crystal	space group	case	method	calculated band-gap energy [eV]
YTc2	Fd-3m	spin-restricted	r²SCAN	0.0